Simulation summary

SiO2 on Si0.75Ge0.25(001) strained to Si, Si atom (bonded to 4 Si at 2.34 to 2.62 Å; 2.1 Å from the defect's centre; 3.4 Å into the Si0.75Ge0.25 from the interface) at a Ge vacancy (charge -1; spin moment 1 μB; 2.1 Å into the Si0.75Ge0.25 from the interface) in a stack by HSE06 (remark: one small model of the interface; the alloy is an ordered stand-in) → intrinsic-atomic-orbital (IAO) charge of Si (ground state) -0.12 e
SiO2 with an underlying Si3N4 layer, added Si atom (bonded to 1 H at 1.45 Å, 2 N at 1.71 Å and 1 Si at 2.29 Å; 5.8 Å into the amorphous Si3N4 from the interface) at interstitial Si (charge -2; 5.8 Å into the amorphous Si3N4 from the interface) in a stack by HSE06 (remark: one small model of the interface; includes a wider rearrangement of the stack; a bond of the stack has broken) → intrinsic-atomic-orbital (IAO) charge of Si (ground state) 0.87 e
SiO2-covered 4H-SiC(1-100), Si atom (bonded to 3 O at 1.58 to 1.59 Å; 2.0 Å from the defect's centre; 5.5 Å into the amorphous SiO2 from the interface) at an O vacancy (charge +2; 5.4 Å into the amorphous SiO2 from the interface) in a stack by HSE06 (remark: one small model of the interface) → intrinsic-atomic-orbital (IAO) charge of Si (ground state) 1.91 e
SiO2-covered Si(110), Si atom (bonded to 1 O at 1.66 Å and 3 Si at 2.34 to 2.40 Å; 5.3 Å from the defect's centre; 0.7 Å into the Si from the interface) at interstitial H (charge +1; 0.1 Å into the amorphous SiO2 from the interface) in a stack by HSE06 (remark: one small model of the interface) → intrinsic-atomic-orbital (IAO) charge of Si (ground state) 0.51 e